- Cu2MnTeO6 (R3, No. 146): LDA (remark: doubtful: the moment doesn't fit the electron count, so bands are partly filled on this k-mesh) largest local spin magnetic moment μ_spin 2.346 μ_B
- Co2Pd2Ni5, (100) film, about 10 Å thick (on the ordered crystal's own axes), with Fe for the outermost Co: PBEsol average distance from each atom to its closest neighbor 2.422 Å, height difference Δz between the highest and lowest atoms 9.545 Å, nearest-neighbor distance between a substituted site and the rest of the film 2.348 Å